compound  space group  case  method  result
ScCuB (100)  Cmcm  5.1 Å thick film  r²SCAN  mean nearest-neighbour (NN) spacing 2.217 angstrom; vertical distance between the film's topmost and bottommost nuclei 3.424 angstrom; minimum interatomic distance 1.669 angstrom
Ti2Ni  I4/mmm  (001) surface, 14.4 Å film  r²SCAN  mean nearest-neighbour (NN) spacing 2.605 angstrom; vertical distance between the film's topmost and bottommost nuclei 12.78 angstrom; minimum interatomic distance 2.597 angstrom
Hf₃TiS₈  R-3m  two-dimensional structure, 3 layers thick  HSE06+D3  mean nearest-neighbour (NN) spacing 2.475 angstrom; distance between the outermost atomic planes 15.24 angstrom; average spacing between neighboring layers 6.168 angstrom
Ca4In2O  I41/amd  (001) surface, 20.5 Å film  r²SCAN  mean nearest-neighbour (NN) spacing 2.651 angstrom; vertical distance between the film's topmost and bottommost nuclei 18.97 angstrom; minimum interatomic distance 2.333 angstrom
Sc2RhZn  Fm-3m  (110) surface, 4.6 Å film  r²SCAN  mean nearest-neighbour (NN) spacing 2.590 angstrom; vertical distance between the film's topmost and bottommost nuclei 2.457 angstrom; minimum interatomic distance 2.531 angstrom
theta-alumina (100)  C2/m  11.5 Å thick film  r²SCAN  mean nearest-neighbour (NN) spacing 1.783 angstrom; vertical distance between the film's topmost and bottommost nuclei 9.594 angstrom; minimum interatomic distance 1.746 angstrom
SrPtAs  -  film with its surfaces parallel to the (11-20) planes, about 11 Å thick, orientation given in the ordered crystal's axes, with sodium in place of the outermost strontium  PBEsol  mean nearest-neighbour (NN) spacing 2.622 angstrom; distance between the outermost atomic planes 8.597 angstrom; distance from a substituted site to the nearest host atom in the film 3.140 angstrom
IrTe₅ (010)  C2/m  6.1 Å thick film  r²SCAN  mean nearest-neighbour (NN) spacing 2.681 angstrom; vertical distance between the film's topmost and bottommost nuclei 4.105 angstrom; minimum interatomic distance 2.533 angstrom
TaW₂Mo  -  film with its surfaces parallel to the (010) planes, about 11 Å thick, orientation given in the ordered crystal's axes, with ruthenium in place of the outermost molybdenum  PBEsol  mean nearest-neighbour (NN) spacing 2.688 angstrom; distance between the outermost atomic planes 9.010 angstrom; distance from a substituted site to the nearest host atom in the film 2.591 angstrom
Hf₂BN (001)  Cmcm  9.5 Å thick film  r²SCAN  mean nearest-neighbour (NN) spacing 2.076 angstrom; vertical distance between the film's topmost and bottommost nuclei 8.101 angstrom; minimum interatomic distance 1.782 angstrom
SrAgBiSe₃ (010)  P2₁/m  10.4 Å thick film  HSE06  mean nearest-neighbour (NN) spacing 2.736 angstrom; vertical distance between the film's topmost and bottommost nuclei 11.68 angstrom; minimum interatomic distance 2.538 angstrom
InSnBi  -  (100) film, about 9 Å thick, with Tl for the outermost In  PBEsol  mean nearest-neighbour (NN) spacing 3.237 angstrom; distance between the outermost atomic planes 8.252 angstrom; distance from a substituted site to the nearest host atom in the film 3.345 angstrom
K2NbCl2Br4  C2/m  (110) surface, 11.7 Å film  r²SCAN  mean nearest-neighbour (NN) spacing 2.669 angstrom; vertical distance between the film's topmost and bottommost nuclei 9.236 angstrom; minimum interatomic distance 2.390 angstrom
MgSnGe₂O₆  R3  two-dimensional structure, 1 monolayer  r2SCAN+rVV10  mean nearest-neighbour (NN) spacing 1.915 angstrom; distance between the outermost atomic planes 3.550 angstrom; unit-cell parameter a 4.982 angstrom
Nb₂TiC₃ (010)  C2/m  9.3 Å thick film  r²SCAN  mean nearest-neighbour (NN) spacing 2.125 angstrom; vertical distance between the film's topmost and bottommost nuclei 7.790 angstrom; minimum interatomic distance 2.036 angstrom
MnCoZn2  I4/mmm  (100) surface, 5.5 Å film  r²SCAN  mean nearest-neighbour (NN) spacing 2.546 angstrom; vertical distance between the film's topmost and bottommost nuclei 3.757 angstrom; minimum interatomic distance 2.494 angstrom
Ag3Cu  -  (110) film, about 8 Å thick ({100} on the underlying cubic axes), with Cd for the outermost Ag  PBEsol  mean nearest-neighbour (NN) spacing 2.678 angstrom; distance between the outermost atomic planes 6.395 angstrom; distance from a substituted site to the nearest host atom in the film 2.646 angstrom
Pt₃SSe₂Te₃  Cm  two-dimensional structure, 1 monolayer  r2SCAN+rVV10  mean nearest-neighbour (NN) spacing 2.551 angstrom; distance between the outermost atomic planes 2.834 angstrom; unit-cell parameter a 3.803 angstrom; unit-cell edge length b 19.75 angstrom
BaGa₃Al  -  film with its surfaces parallel to the (100) planes, thickness of about 11 Å, with substitution of the outermost Al by In  PBEsol  mean nearest-neighbour (NN) spacing 2.793 angstrom; distance between the outermost atomic planes 9.594 angstrom; distance from a substituted site to the nearest host atom in the film 2.733 angstrom
TiMoC (11-20)  R3m  7.5 Å thick film  r²SCAN  mean nearest-neighbour (NN) spacing 2.042 angstrom; vertical distance between the film's topmost and bottommost nuclei 6.153 angstrom; minimum interatomic distance 2.017 angstrom
Sc₄Pt₃Ga (11-20)  R-3m  11.6 Å thick film  r²SCAN  mean nearest-neighbour (NN) spacing 2.740 angstrom; vertical distance between the film's topmost and bottommost nuclei 9.670 angstrom; minimum interatomic distance 2.594 angstrom
YZr₂N₃ (11-20)  P-3m1  9.8 Å thick film  r²SCAN  mean nearest-neighbour (NN) spacing 2.224 angstrom; vertical distance between the film's topmost and bottommost nuclei 8.754 angstrom; minimum interatomic distance 2.115 angstrom
HgSn₃SbAs (100)  P2₁/m  8.7 Å thick film  r²SCAN  mean nearest-neighbour (NN) spacing 2.861 angstrom; vertical distance between the film's topmost and bottommost nuclei 6.632 angstrom; minimum interatomic distance 2.836 angstrom
Mg₄CuZn (100)  I422  6.5 Å thick film  r²SCAN  mean nearest-neighbour (NN) spacing 2.652 angstrom; vertical distance between the film's topmost and bottommost nuclei 5.182 angstrom; minimum interatomic distance 2.583 angstrom